Computed values

| Formula | Space group | Theory | Result |
|---|---|---|---|
| V6CN2 | P42/mnm | r2SCAN | unscreened plasma frequency 3.77 eV; root mean square (RMS) electron velocity on the Fermi surface 2.51 ×10⁵ m/s; ρ·λ 9.28 ×10⁻¹⁶ Ω m²; lowest Drude plasma frequency 3.23 eV; maximum Drude plasma frequency 4.01 eV; product of resistivity and electron mean free path along the most favourable axis 8.42 ×10⁻¹⁶ Ω m² |
| C₁₂H₂₀N₁₀O₆Zn | P-1 | r2SCAN+rVV10 | closest O–H contact distance 0.98 angstrom; closest C–H contact distance 1.08 angstrom; minimum N–N interatomic distance 1.31 angstrom; closest C–N contact distance 1.34 angstrom; minimum C–C interatomic distance 1.38 angstrom; closest Zn–O contact distance 2.11 angstrom |